PbZnHg2S4 (space group No. 121) by r²SCAN0 (remark: doubtful: it includes the strain energy of another functional's geometry) → PbHg3S4–PbZn3S4 mixing energy (I-42m endmembers as reference) -12.48 meV per atom